First-principles data

Sr4Nb3O10 (I4/mmm), Ba substituting for Sr (9-fold site), 1 in 8
functional: r²SCAN-L
remark: doubtful: it includes the strain energy of another functional's geometry
substitution energy: 0.14 eV

ordered Mg₀.₄Zn₀.₆S₀.₈Se₀.₂ (Imm2)
functional: DFT-PBEsol
shear modulus (Hill average): 24.63 GPa
Young's modulus (Hill average): 65.80 GPa
Poisson's ratio (Hill average): 0.336
longitudinal speed of sound in a polycrystal: 5.294 km/s
transverse speed of sound in a polycrystal: 2.633 km/s

RhPdAs, (100) film, about 8 Å thick (on the ordered crystal's own axes), with Cu for the outermost Rh
functional: DFT-HSE06
work function: 4.92 eV

Ti₃CuGa₃(100) (C2/m), film thickness 9.8 Å
functional: DFT-r2SCAN
work function: 3.89 eV

Sc₃ZnAl₃Ge₂ (P31m), substitutional Ga impurity at the Ge site (Ga(Ge)), 1 out of 6
functional: PET-OMat-S (machine-learned potential)
substitution energy: 0.22 eV

ordered CuIn₀.₅Al₀.₅Se₂(100) (I4̄2m), film thickness 11.3 Å
functional: HSE12
ionization energy: 5.37 eV

ordered Sn₀.₄Ge₀.₆Se₀.₂Te₀.₈ (R3m)
functional: DFT-HSE06
computed smallest direct gap: 0.809 eV

SrRuRhSi₂ (I4̄m2)
functional: DFT-PBEsol
formation energy: -0.83 eV/atom